Simulation summary

Formula; Space group; System; Functional; Remark; Result
MgScSe2; P-3m1; S substituting for Se (next to 3 Mg and 3 Sc), 1 in 18; rMS-RPBEl; -; substitutional energy -0.3 eV
cubic Ba₂TiRuO₆; Fm3̄m, No. 225; neutral v_{Ru}, simulation box of 40 atoms; vdW-DF3-opt1; doubtful: the average over energy may be far from the value at the Fermi level itself, and can even change the other way; near-Fermi-level density of states (DOS, window half-width ≈ 0.4 eV) 0.513 states/eV per atom
Hf2Au3; I4/mmm; (110) surface, 9.8 Å film; PBEsol; -; surface energy per unit area 1.5 J/m²
tetragonal MnIr₂Al₃; P4/mmm, No. 123; (101) surface, film thickness 11.2 Å; HSE06; -; "near-Fermi-level density of states (DOS, window half-width ≈ 0.2 eV) 0.259 states/eV per atom; spin polarisation in the vicinity of the Fermi level -20.76 %; maximum local spin moment 4.141 μ_B"
trigonal MgZrPd; P31m, No. 157; -; r²SCAN+SOC; -; near-Fermi-level density of states (DOS, window half-width ≈ 0.4 eV) 0.792 states/eV per atom
monoclinic SrLaO₄; C2/m, No. 12; -; optB88-vdW; -; average volume per atom 16 Å^3/atom
orthorhombic La₂Ni₄GeP₃; Cmm2, No. 35; Se_{P} (site 3 of 3), 1 out of 9; GAM; doubtful: it includes the strain energy of another functional's geometry; substitutional energy 0.6 eV
Al3GaN4; I-42m; -; MACE-MPA-0 (machine-learned potential); -; "elastic stiffness c44 162.6 GPa; Hill-averaged Poisson ratio 0.253; Vickers hardness predicted by an empirical model 17.06 GPa; longitudinal sound velocity vl (polycrystalline) 9.314 km s⁻¹; shear sound speed (polycrystalline) 5.359 km s⁻¹; θD from the mean sound velocity 799.0 K"